Task: estimate the r²SCAN result for In substituting for Mg in Rb2MgMnF6 in Fm-3m (1 in 4) (remark: doubtful).
Answer: total spin moment ms of the cell 19 μB

Q: What does MS-PBEl give for tetragonal CuHf3 in No. 123 (remark: doubtful: it includes the strain energy of another functional's geometry)?
A: The ΔHf is -0.10 eV atom⁻¹.

Task: estimate the B3LYP result for the Ta_{Bi} defect (next to 3 Bi) in sulphotsumoite (Bi3Te2S) (1 of 18 replaced) (remark: doubtful: a missing or small moment may come from starting with too little spin, or none).
Answer: total spin moment ms of the cell 0.000 μB and maximum site-projected spin moment 0.000 μB

Task: estimate the r²SCAN result for the (100) tetragonal La2SrS2F4 surface in No. 139 (t_film = 6.0 Å).
Answer: electron affinity 2.58 eV